First-principles data

SrRhBi₂ in Cmcm, #63 by r2SCAN+rVV10 → interband ε2 (0.5 eV) 50, interband ε2 (0.75 eV) 33, interband ε2 (1 eV) 31, interband ε2 (1.25 eV) 23, interband ε2 (1.5 eV) 20, interband ε2 (2 eV) 13
LiNd₆O₄(BO₃)₃F₂ in C2/c, #15 by r2SCAN → hole mass (along c) 7.3 m_e, hole mass (normal to the bc plane) 21 m_e, hole mass (along b) 27 m_e
As2TeSe2 in C2/m by r2SCAN+rVV10 → gap slope with pressure -118 meV/GPa, calculated gap slope with log volume 2.68 eV, calculated least direct gap slope with log volume 1.95 eV, hydrostatic bulk modulus 22.8 GPa
YZrAs₂ in R3̄m, #166 by r2SCAN → mean interband ε2 from 800 to 2500 nm 7.5
MgHfNb₂N₄ in P2/m, #10 by HSE06 → calculated band gap 0.00 eV
MgCo₄In in F4̄3m, #216 by r2SCAN → calculated band gap 0.00 eV
MnPtO4 in I41md by r2SCAN+U → volume 10.1 Å³/atom
Sr₅Te₄Se in I4/mmm, #139 by r2SCAN+rVV10 shifted to the HSE06 gap → refractive index at long wavelengths 2.30, electronic permittivity 5.31, refractive index at 589 nm 2.46, birefringence at long wavelengths 0.003, birefringence at 589 nm 0.006, onset of direct absorption at 1 per μm 3.10 eV
Ca₁₂Ag₆In in Im3̄, #204 by r2SCAN → colour CIELAB (L*) 85, colour CIELAB (a*) -1, colour CIELAB (b*) 6, colour CIELAB (C*) 6
BaLaAgS3 in Pnma by r2SCAN+rVV10 shifted to the HSE06 gap → calculated onset above band gap 0.50 eV, onset of direct absorption at 10 per μm 3.89 eV, direct absorption at 589 nm 0.00 per μm, efficiency of an ideal solar cell 0.5 μm thick by direct absorption 3.0 %
ZrMo in P4/nmm by r2SCAN → field gradient Vzz (Zr) -0.83 ×10²¹ V/m², field gradient's asymmetry (Zr) 0.00, quadrupole coupling size (Zr) 3.52 MHz, highest NQR line (Zr) 1.06 MHz, field gradient Vzz (Mo) 2.84 ×10²¹ V/m², field gradient's asymmetry (Mo) 0.00
RuRh₂Ge₄ in C2/m, #12 by r2SCAN → elastic constant (C44) 65.4 GPa, elastic constant (C55) 74.5 GPa, elastic constant (C66) 74.7 GPa, elastic constant (C15) -30.9 GPa, elastic constant (C25) -20.9 GPa, elastic constant (C35) 31.3 GPa
V₂MoCr in Imm2, #44 by r2SCAN → formation energy -0.02 eV/atom
BaAgTe₂Se₄ in I4̄2m, #121 by r2SCAN+rVV10 → electrons per atom (filled shells, Te 5p) 3.7, band centre from the Fermi level (filled shells, Te 5p) -3.33 eV, electrons per atom (filled shells, Se 4p) 4.7, band centre from the Fermi level (filled shells, Se 4p) -2.65 eV
YMoON2 in P1 by r2SCAN → formation energy -1.74 eV/atom
Nb₃SeI₃Br₄ in P3m1, #156 by HSE06 → calculated least direct gap 1.48 eV, calculated band gap with spin-orbit coupling 1.37 eV, calculated least direct gap with spin-orbit coupling 1.37 eV